DFT results

compound & symmetry & method & remark & formation energy [eV/atom] \\
\hline
Bi1 Ga1 H1 Rb1 & P3m1, No. 156 & DFT (LDA) & - & -0.31 \\
Cd3Mg5Te8 & R3m & DFT-r2SCAN & - & -0.87 \\
C15 UIr$_2$ & - & DFT-HSE06 & doubtful: it includes the strain energy of another functional's geometry & -0.81 \\
Mg1 Rh1 Ru1 Zr1 & P$\bar{4}$3m, No. 215 & AM05 & doubtful: it includes the strain energy of another functional's geometry & -0.50 \\
O6 Sc1 Ta1 Ti1 & P$\bar{3}$1c, No. 163 & DFT-HSE06 & - & -3.28 \\
Ru3 Ti1 & Pm$\bar{3}$m, No. 221 & PET-OMat-S (machine-learned potential) & - & -0.17 \\
Au5 In1 & R32, No. 155 & DFT-PBEsol & - & -0.09 \\
Cl4 Rb2 S1 & I4/mmm, No. 139 & MACE-MPA-0+D3(BJ) (machine-learned potential) & - & -1.39 \\
Cu4 O5 Sn1 & I4/m, No. 87 & vdW-DF-cx & doubtful: it includes the strain energy of another functional's geometry & -0.79 \\
S8 Sn3 Ti1 & P3m1, No. 156 & HSE06+D3(BJ) & doubtful: it includes the strain energy of another functional's geometry & -0.81 \\
Al4 Co3 Rh1 & P4/mmm, No. 123 & DFT-r2SCAN & - & -0.71 \\
Hg1 Mg3 S1 Se3 & Pm, No. 6 & DFT-r2SCAN & - & -1.18 \\
Pb1 S3 Se2 Zn4 & I4mm, No. 107 & PET-OMAD-S (machine-learned potential) & - & -0.45 \\
Ag3 Hf1 & P4/nmm, No. 129 & LAK & doubtful: it includes the strain energy of another functional's geometry & 0.05 \\
Nb2 S2 Te4 W1 & P3m1, No. 156 & r2SCAN+D3(BJ) & - & -0.52 \\
Al2 Nb1 Ti3 & P4/mmm, No. 123 & PET-OMat-S (machine-learned potential) & - & -0.27 \\
Mo1 V2 & P6$_3$/mmc, No. 194 & SevenNet-0 (machine-learned potential) & - & -0.04 \\
Re5 S2 Se4 Te4 & P3m1, No. 156 & rev-vdW-DF2 & - & 0.06 \\
Hf1 Pt2 Se5 Te1 & P3m1, No. 156 & DFT (LDA) & doubtful: it includes the strain energy of another functional's geometry & -0.57 \\
Au1 Cu5 & P$\bar{6}$2m, No. 189 & BLYP & - & 0.00 \\
In1 N2 Zr1 & P4/mmm, No. 123 & PET-OMat-S (machine-learned potential) & - & -0.61 \\
Mo1 Nb1 & Pm$\bar{3}$m, No. 221 & DFT-PBEsol & - & -0.13 \\
PbSn2MgS4 & P2/m & DFT-r2SCAN & - & -0.71 \\
Ag2 Bi1 In4 S4 Sb1 & C222, No. 21 & DFT-PBEsol & - & -0.21 \\